Calculated properties

According to SCAN, RuRhAlSi (F4̄3m) has an electronic density of states near the Fermi level (within about 0.4 eV) of 0.326 states/eV per atom.

According to HISS+SOC, a neutral S vacancy (3-fold site) in a sheet of Sb2STe2 (40-atom cell) (remark: doubtful: the cells may differ in a second way, such as a distortion that only some of them made, so their differences needn't come from the stated change) has an electron affinity (EA) of 4.30 eV.